Simulation summary

PET-OMAD-S (machine-learned potential) gives a neutral Ca antisite on the Mg site in CaMgZn₂Al₂ in P3̄m1, #164 (36 atoms per supercell, pure elements as reference) a defect formation energy of -0.20 eV.

r2SCAN gives Bi-site Ru (6-fold site) in BiO₂ in P1̄, #2 (1 out of 12) a total spin moment per cell of 3 Bohr magnetons and a maximum spin magnetic moment on a single atom of 1.689 Bohr magnetons.

HSE06 gives the (100) face of Zr₂AuAl₂ in P4/mbm, #127 (19.7 Å thick film) (remark: doubtful: it includes the strain energy of another functional's geometry) an E_surf of 1.98 J m-2.

r2SCAN predicts that the (0001) face of TiCo₃ in R3̄m, #166 (6.1 Å thick film) (remark: doubtful) has an E_surf of 2.33 J m-2.